Computed values

We ran PBEsol on polar orthorhombic (Pca21) Hf0.5Zr0.5O2 with Er on 6.25% of the cation sites and compensating vacancies on 1.56% of the O sites ((111) film at +2% biaxial strain, one quasi-random Hf15Zr15Er2O63 cell, uniform polarization reversal with oxygen crossing the cation planes, through Pbcm) (remark: not checked against measurements) and found that its barrier height for polarization switching is 160.8 meV per formula unit, its energy of the switched state referenced to the as-built state, dopants staying on the same sites is -3.4 meV per formula unit and its spontaneous polarization Ps (half the switched charge along c) is 69.6 μC/cm2.

We ran HSE06 on r2SCAN+rVV10 geometries on antipolar orthorhombic Pbca ZrO₂ with a magnesium cation fraction of 6.25% and a compensating oxygen-vacancy concentration of 3.12% of O sites (εxx = εyy = 0% referred to the polar phase's (001) plane, this phase's own lowest-energy orientation, one SQS realization, Zr₃₀Mg₂O₆₂) (remark: not checked against measurements) and found that its computed bandgap (counting any defect levels) is 5.24 eV.

We ran PBEsol on HSE06 geometries on the zinc-vacancy pair (Zn(Al)–V(O)) in α-aluminum oxide (charge +2, spin 1/2, about C1 symmetry, nucleus: Zn with 5 O at 1.90 to 2.01 Å, part of the defect, 2.0 Å from the atom with the most spin) and found that its quadrupole coupling constant of ⁶⁷Zn is 10.4 MHz and its N↑ − N↓ in the atom's Voronoi cell is 0.131 electrons.

We ran r2SCAN+rVV10 on initially unpassivated palladium (100) surface with chlorine adsorbed to an areal density of 13.2 atoms/nm² (surface area of 1.21 nm² per cell) (remark: a rebuilt layer, which a real surface needn't reach; from a provisional projection; its electronic state is in doubt; r2SCAN+rVV10's magnetism here may be an artefact) and found that its average back-bond ICOHP to Pd before surface modification (bonds that stay intact, surface Pd that receives 1 added Cl) is -0.89 eV and its mean ICOHP of remaining palladium–palladium back bonds after the modification at surface Pd attached to 1 added Cl is -0.86 eV.

We ran r2SCAN on interstitial Au in amorphous HfO₂ (net charge +1, mean of per-cell minimum-energy sites) (remark: this method missed its lab check; a learned potential made the glass) and found that its shortest interatomic distance from Au is 2.02 Å.

We ran r2SCAN with semicore states on an O atom (bonded to 4 Zn at 1.94 to 2.02 Å) in amorphous In-Ga-Zn oxide (In:Ga:Zn = 1:3:6) (defect-free, quenched sample 7) (remark: such values missed their lab check; a learned potential made the glass) and found that its nuclear quadrupole coupling constant C_Q of ¹⁷O is 2.29 MHz.

We ran transition-state theory on r2SCAN+rVV10 on the reaction P=O + HCl → P(Cl)-OH of one molecule with one P=O bond in phosphosilicate glass with one P to eight Si (modelled as Si32P4O74) (at one 1.45 Å bond picked for a low transition state, with the attacked P bonded to 4 O, and the double bond's O to 1 P) (remark: not checked against measurements; the glass is a bond-switching model; the highest of 2 saddles; no tunnelling or back reaction) and found that its log10 of the attempt frequency in s⁻¹ at 900 °C, including the zero-point energy factor is 11.8.

When the TiI* to Ti* + I* step over Al-terminated Al₃Ti(110) pre-covered by C at 10.7 per nm² (in-plane cell area 1.4 nm²) is calculated with harmonic transition-state theory on optB88-vdW//rev-vdW-DF2 (remark: the same calculation in rev-vdW-DF2 missed its lab check on clean surfaces' barriers; the surface itself rearranges; the layer has a lower arrangement that the search missed; may include a further rebuilding of the surface), the log10 of the forward rate constant in s⁻¹ at 200 °C is 9.6, the log10 of the forward rate constant in s⁻¹ at 300 °C is 10.1 and the log10 of the forward rate constant in s⁻¹ at 400 °C is 10.4.

When beryllium at the titanium position (Be(Ti)) in pentatitanium trisilicide (P6₃/mcm) (lowest-energy inequivalent site) is calculated with r2SCAN, the Be site moment, m(Be) is 0.02 Bohr magnetons, the relaxation volume is -7.0 Å^3, the nearest Be–Ti separation is 2.51 Å and the nearest Be–Si separation is 2.59 Å.

When interstitial H near the SiO₂/Si₀.₅Ge₀.₅(001) interface, with the Si₀.₅Ge₀.₅ strained to Si (on the a-SiO₂ side, 0.4 Å from interface 2, bonds to Si: 1 at charge +1, 1 at charge -1) is calculated with HSE06 (remark: one site in one model), the total spin moment in charge state -1 is 0.00 Bohr magnetons, the closest-neighbor bond length of the H atom, to Si, charge state -1 is 1.554 Å and the partial charge of the hydrogen atom from intrinsic atomic orbitals, charge state -1 is -0.21 e.

We ran RPBE on r2SCAN geometries on interstitial Mg in amorphous W₆₄B₂₀N₁₆ (geometry-optimized from the largest cavities, site average) (remark: the same calculation in r2SCAN missed its lab check; a learned potential made the glass; a lower path may be missing; the glass settled further at some sites; single hops understate the barrier to diffusion) and found that its smallest single-jump activation barrier is 2.14 eV and its saddle-point energy of the lowest-barrier hop relative to bulk Mg is 3.00 eV.

When cleavage along the (111) plane of zinc(II) selenide (F4̄3m) (cut with steps, periodic cell with sides 8.02 and 8.02 Å and included angle 60°) is calculated with PBEsol on rescaled r2SCAN geometries (remark: not checked against measurements; may be of another magnetic state; may depend on the slab's thickness), the relaxed cleavage energy (sum over both faces, most stable structure found in r2SCAN) is 1.16 J m-2.

We ran r2SCAN with half a core hole on the O atom (of those within 4 Å) whose 1s level changes most at an O vacancy (charge +2) in InGaZnO₄ in the amorphous phase (remark: such values missed their lab check; a learned potential made the glass; some sites include a lasting rearrangement of the glass) and found that its arithmetic mean of the oxygen K-edge onsets of the 11 sites with bonds to 1 indium, 1 gallium and 2 zinc atoms (defined at 0.25 Mb, 1 eV spectral broadening, energy axis calibrated with the measured ZnO peak) is 532.09 eV, its normalized first moment of the O K-edge absorption spectrum over 528–548 eV (1 eV broadening, calibrated to the measured ZnO peak, 71-site average) is 538.68 eV, its spectral centre of mass of the O K-edge absorption (528 to 548 eV, 1 eV smearing, calibrated using the measured peak of ZnO, minimum among 71 sites) is 538.05 eV, its highest O K-edge XAS centroid among 71 sites (528–548 eV window, 1 eV broadening, aligned to the experimental peak of ZnO) is 539.49 eV and its site-to-site variation (1σ) in the O K-edge XAS centroid energy across 71 sites is 0.31 eV.

We ran HSE06 on r2SCAN geometries on InAlP2 (P-4m2) with C on 12.5% of the Al sites (1.4×10²¹ cm⁻³) (ordered alloy, periodic array of neutral dopants, at the undoped r2SCAN lattice, site symmetry m, no spin-orbit coupling) (remark: not checked against measurements; another form is close in energy, and other methods may prefer it; the valence band edge is ill-defined) and found that its computed second-lowest majority-spin impurity band in the forbidden gap, mean energy relative to the valence band edge is 2.20 eV, its computed bottom of the second-lowest majority-spin impurity band in the gap above the valence band edge is 1.76 eV, its computed top of the second-lowest in-gap impurity band (majority spin) vs. VBM is 2.32 eV, its occupation fraction of the 2nd-lowest majority-spin gap-state band is 0.0 %, its C weight of the second-lowest majority-spin in-gap impurity band is 11 % and its projected weight on the carbon dopant's neighbours of the second-lowest majority-spin impurity band in the band gap is 26 %.

When the band of the Si-O stretch of O bonded to Hf and Si (mixed with the Hf-O stretch of O bonded to Hf and Si; one mode per cell) at the reacting site after the step O-HfBr3* + H → O-HfBr2* + HBr (earlier: HfBr4 binds at O-H and loses Br as HBr) on OH-terminated α-cristobalite SiO₂(101) with 4.9 single Si-OH groups per nm² (in-plane cell area of 1.6 nm²) is calculated with r2SCAN+rVV10 (remark: not checked against measurements; the product may have lower forms), the IIR per cell (E ⊥ surface) is 300 km/mol.

We ran r2SCAN on In on Ga's site next to Mg on Ga's site in wurtzite GaN (P63mc) (charge -1, atom: Mg with 4 N at 2.02 to 2.04 Å, part of the defect) and found that its QTAIM atomic charge of Mg in the ground state is 1.62 e.

We ran PBEsol + harmonic transition-state theory on rescaled r2SCAN geometries and vibrations on Fᵢ migration in tantalum mononitride (P6̄2m) (F replacing and ejecting N, fast direction, weakly anisotropic) (remark: not checked against measurements; a lower path may have been missed) and found that its log₁₀ D (D in m²/s) at 100 °C is -65.1, its log₁₀ D (D in m²/s) at 400 °C is -38.6, its log₁₀ D (D in m²/s) at 800 °C is -26.3, its apparent activation energy of the diffusion coefficient at 400 °C is 4.41 eV and its log₁₀[D₀/(m² s⁻¹)] at 400 °C is -5.6.

When a surface In atom (bonded to 5 O; 1.5 Å below the adsorbate-free surface's top heavy atom) beside the adsorbed product of the step O-ZnEt* + H2O → O-Zn(OH)* + C2H6 (earlier: ZnEt2 binds at O-H and loses Et as C2H6) on hydroxylated bixbyite In₂O₃(111) substrate with 3.4 × 10¹⁴ bridging OH groups/cm² (areal coverage of 0.56 per square nanometer) is calculated with PBEsol ΔSCF on r2SCAN+rVV10 geometries (remark: its lab check passed, but had no case like this; its calibration, in a metal, may not carry over; the product may have lower forms), the In 3d5/2 core-level binding energy (CLBE, from the surface's pre-adsorption vacuum level, aligned to one measured peak) is 448.69 eV.

When HfO₂/Si(001) interface with a nearby oxygen vacancy (d = 2.7 Å from interface 1 (upper Si(001)/a-HfO₂ interface) into amorphous HfO₂) is calculated with r2SCAN (remark: one site in one model; one charge is only metastable; a nearby site is lower; a lower state of another sort isn't counted; a lower structure may be missing; the same calculation in HSE06 missed its lab check), the defect level (+2/+1) above EV of silicon is 1.32 eV and the defect level (+2/0) above EV of silicon is 1.19 eV.

When Sn at the Σ7 (0001) twist grain boundary in hcp Ru (substituting for Ru, 0.75 solute atoms per nm²) is calculated with PBEsol + Landauer transport (remark: the same calculation in r2SCAN missed its lab check on pure metals' clean boundaries; may not be converged), the solute contribution to the specific grain boundary resistance is 0.062 fΩ m², the resistance-area product is 0.687 fΩ m², the mean electron reflectivity is 53.5 % and the Landauer conductance divided by cross-sectional area is 0.7792 ×10¹⁵ S/m².

When Si at the Ir(111)/TaN(0001) coincidence interface with N-terminated WC-type TaN (1 solute per 1.02 nm², 16:13 surface unit cell match, twist angle 13.9°, TaN strain 2.7% and 2.7%) is calculated with PBEsol (remark: the same calculation in r2SCAN missed its lab check; an idealized interface, with no sites tried inside the TaN; the fracture surfaces are metastable), the free-surface minus interface segregation energy per solute atom (Rice-Wang, negative = embrittling), with the solute on the TaN fracture surface is 0.38 eV.

When an O atom (neighbours Ga at 1.85 Å (which has 4 O), Zn at 1.94 Å (4 O), Zn at 1.94 Å (4 O), Zn at 2.32 Å (3 O); 2.58 Å from the defect) at an O vacancy holding one H (charge -1; as H on metal; the missing O was bonded to 1 Ga and 2 Zn; nearest metals Zn at 1.5 Å, Ga at 1.6 Å, Zn at 1.9 Å, Ga at 3.2 Å and Zn at 3.2 Å) in non-crystalline Ga-Zn oxide of metal composition Ga:Zn = 1:2 is calculated with HSE06 on r2SCAN geometries (remark: such values missed their lab check; a learned potential made the glass; metals trap two of the electrons, and in HSE06 such forms are almost never as stable as charge +1), the nuclear quadrupole coupling constant C_Q of ¹⁷O is 3.84 MHz and the asymmetry parameter η of the electric field gradient tensor is 0.58.

We ran DD-r2SCAN on P on Si's site next to a vacancy of O in ZrSiO4 (I41/amd) (in its lowest form at each charge) (remark: not checked against measurements) and found that its V_rel (q = 0) is -0.8 Å^3.

When arsenic in an interstitial position (Asᵢ) in MgSe₂Zn (P4̄m2) (ordered alloy, at the chemical-potential limit that minimizes the defect formation energy, μ_As = 0 eV referenced to the element) is calculated with r2SCAN+rVV10 with HSE06 band edges (remark: a lower state may be missing; the guest may have taken a host atom's site; an unsure finite-size correction; not checked against measurements), the energy of formation for net charge +3 with the electron chemical potential at the VBM is 0.31 eV.